Computed values

At the rSCAN level, K3RbGe2As4 (Cm) (remark: doubtful: it includes the strain energy of another functional's geometry) shows a formation energy from the elements of -0.50 eV atom⁻¹.